When interstitial Ar (Ar_i) diffusion in IrO2 (P4_2/mnm, no. 136) is calculated with RPBE on rescaled r²SCAN geometries (remark: not checked against measurements; the small cell strains the saddle, raising its energy), the migration barrier for diffusion in three dimensions (without zero-point energy) is 2.13 eV and the migration barrier for diffusion in three dimensions (with zero-point energy from r2SCAN) is 2.11 eV. We ran HSE06 hybrid DFT on an Al atom (bonded to 3 N at 1.76 to 1.89 Å; 2.2 Å from the defect's centre; 1.1 Å into the Al0.25Ga0.75N from the interface at the N face (000-1) of Al0.25Ga0.75N) at an N vacancy (charge +1; 3.3 Å into the Al0.25Ga0.75N from the interface at the N face (000-1) of Al0.25Ga0.75N) in a stack of Si3N4 on polar Al0.25Ga0.75N surfaces (remark: one small model of the interface) and found that its intrinsic-atomic-orbital (IAO) charge of Al (ground state) is 1.02 e. When the reaction C2H6* → 2 CH3* on Al/Cu-terminated θ-CuAl2(101) is calculated with RPBE//rev-vdW-DF2 (remark: the reactant is unbound in this method, so this means little), the activation barrier from the adsorbed reactant is 2.46 eV. When CH3F adsorbed on Al/Cu-terminated η2-CuAl(001) (axes b < c < a) is calculated with rev-vdW-DF2 (remark: this method missed its lab check), the adsorption energy (negative if bound) is -0.38 eV and the formation energy (against CH4(g), HF(g) and H2(g)) is 0.74 eV. When a Zn substitutional complexed with a Bi substitutional (Zn_Si–Bi_Si) in Si-I (minimum-energy configuration at every charge state) is calculated with HSE06 hybrid DFT, the lowest principal value of the elastic dipole (positive if it expands the crystal) (charge 0) is 6.0 eV, the middle principal value of the elastic dipole (positive if it expands the crystal) (charge 0) is 11.9 eV and the highest principal value of the elastic dipole (positive if it expands the crystal) (charge 0) is 13.6 eV. When the reaction O-H* + AlMe3 → O-AlMe2* + CH4 (first ligand exchange) on hydroxylated monoclinic HfO2 (-111) with terminal OH, bridging OH and H2O densities of 2.3, 2.3 and 2.3 nm⁻² respectively (1.31 nm² supercell) is calculated with transition-state theory on rev-vdW-DF2//r²SCAN+rVV10 (remark: r2SCAN+rVV10 missed its lab check on barriers; other bonds change too), the log10 of the rate constant of crossing the barrier in s⁻¹ (from the adsorbed state, 100 °C) is 8.8, the log10 of the rate constant of crossing the barrier in s⁻¹ (from the adsorbed state, 200 °C) is 9.8, the log10 of the rate constant of crossing the barrier in s⁻¹ (from the adsorbed state, 300 °C) is 10.4 and the log10 of the rate constant of crossing the barrier in s⁻¹ (from the adsorbed state, 400 °C) is 10.9. When substitutional Ti on the Mg site complexed with substitutional B on the Mg site (Ti_Mg–B_Mg) in B1 MgO (charge 0, spin 3/2, about C1 symmetry, nucleus: Ti with 6 O at 2.08 to 2.26 Å, part of the defect and with the most spin) is calculated with r²SCAN on HSE06 geometries (remark: transition-metal guests' couplings missed their lab check; a state with opposed spins is lower; the ground state is unsure; much of the isotropic part may be the PAW potential's error; the orbital term is left out, and may be large; in a test radical the isotropic part was over 25% off the all-electron value), the isotropic ⁴⁷Ti hyperfine coupling a is 15.5 MHz. We ran PBE0-D3(BJ)//ωB97X-D3(BJ) on the product complex of the gas-phase protolysis PtF6 + CH3OH → Pt(CH3O)F5 + HF (triplet) (remark: not checked against measurements; strong spin-orbit coupling is left out) and found that its enthalpy at 298 K relative to the separated reactants is -168.8 kJ/mol.